## HgCd2LaSi (I4mm)
DFT-PBEsol results
formation energy: -0.40 eV/atom